First-principles data

## SrHfO3 (No. 63), +2% (001) biaxial strain
GGA-PBEsol results
calculated energy band gap: 3.98 eV
experiment: unstrained SrHfO3 (cubic perovskite, Pm-3m): band gap = 6.1 eV

## Sn3Si5 (R3m)
HSEsol results
calculated energy band gap: 0.60 eV

## ZrSn2Se6 (No. 12)
HSE06+D3(BJ) results
calculated energy band gap: 0.72 eV

## CaIn2GaAl (No. 119)
HSE results
calculated energy band gap: 0.00 eV

## ordered CsNa1.5Li0.5P (No. 6)
CAM-B3LYP results
calculated energy band gap: 3.56 eV

## ordered Ba0.5Ca0.5FBr (No. 99)
HSE results
calculated energy band gap: 5.79 eV

## TiGe (No. 187)
rev-vdW-DF2+SOC results
calculated energy band gap: 0.00 eV

## ordered Ga0.4Al0.6As (No. 119)
OFR2 results
calculated energy band gap: 1.52 eV

## YScGe2O7 (No. 5)
GW (G₀W₀@r²SCAN) results
calculated energy band gap: 6.57 eV

## NbRhPtZn (No. 22)
GGA-PBEsol results
remark: doubtful: it relaxed to a cell whose proportions differ from the given one's by over 8%
calculated energy band gap: 0.00 eV

## ZrPtSn (F-43m), +3% uniaxial strain along [001], other dimensions held
DSH results
calculated energy band gap: 0.95 eV

## ordered Sn0.75Ge0.25O2 (No. 115), +1% (110) biaxial strain
DD-PBE0 results
calculated energy band gap: 3.54 eV

## SrTiNb2O8 (No. 12), in the SrGeNb2O8 lattice
LDA results
calculated energy band gap: 2.81 eV

## AgLaPt (No. 129), in the MgLaPt lattice
r²SCAN results
calculated energy band gap: 0.00 eV

## wolframite NiWO4, +2% (001) biaxial strain
TASK results
remark: not the ground state
calculated energy band gap: 1.77 eV
experiment: unstrained NiWO4 (wolframite, P2/c): band gap = 2.97 eV

## In3P2As (No. 44)
r²SCAN results
calculated energy band gap: 0.68 eV